Calculated properties

Al/Rh-terminated RhAl(110) with one Rh atom 4.3 Å below the surface replaced by Cl by r2SCAN+rVV10 on rescaled rev-vdW-DF2 geometries (remark: the same calculation in rev-vdW-DF2 missed its lab check on pure metals) => E_sub (Cl from HCl(g) − ½H2(g), Rh to Rh(s)) 5.97 eV
AlH(CH3)2 adsorbed on an aluminum-terminated RuAl(100) slab precovered with 22.3 ruthenium atoms per nm², supercell area of 1.07 nm² by r2SCAN+rVV10//rev-vdW-DF2 (remark: the same calculation in rev-vdW-DF2 missed its lab check on clean surfaces; a bond is so stretched that an adsorbate may be little more than its pieces; the program warned about an electronic state; an adsorbed state may be short-lived; it may split as it lands; the layer is metastable) => E_ads (negative if bound) -4.56 eV, shift in adsorption energy vs. the clean surface (positive if weaker) -2.33 eV